First-principles data

Within r2SCAN, Zr2Al (I4/mcm) (remark: without LO-TO splitting) is found to have a highest-frequency Γ mode without LO–TO splitting of 363 cm-1.
Within r2SCAN, ordered BeCdSe0.5S1.5 (Pm) (remark: without LO-TO splitting) is found to have a highest-frequency Γ mode without LO–TO splitting of 562 cm-1.
Within MACE-MPA-0 (machine-learned potential), CaNi2InZn2 (P-3m1) (remark: without LO-TO splitting) is found to have a highest-frequency Γ mode without LO–TO splitting of 178 cm-1.
WNi2 (Immm) (under biaxial strain of +2% in the (001) plane) was studied in PBEsol (remark: without LO-TO splitting), where its highest-frequency Γ mode without LO–TO splitting equals 274 cm-1.
Within PET-OMAD-S (machine-learned potential), Sr3PCl3 (Pm-3m) (remark: without LO-TO splitting) is found to have a highest-frequency Γ mode without LO–TO splitting of 222 cm-1.
Cu3Al (I4/mmm) was studied in PBEsol (remark: without LO-TO splitting), where its highest-frequency Γ mode without LO–TO splitting equals 295 cm-1.
Within r2SCAN, Zn5Cu4 (I4/mmm) (on the lattice of Au5Cu4) (remark: without LO-TO splitting) is found to have a highest-frequency Γ mode without LO–TO splitting of 139 cm-1.
Within HSE06, aluminium vanadate (F-43m) (under biaxial strain of -1% in the (001) plane) (remark: without LO-TO splitting) is found to have a highest-frequency Γ mode without LO–TO splitting of 1086 cm-1.